Calculations on BaO8SbV2 (space group P-3, #147) with r2SCAN+U yield a magnetisation of 0.054 T and a spin polarisation at Fermi level of -51 %.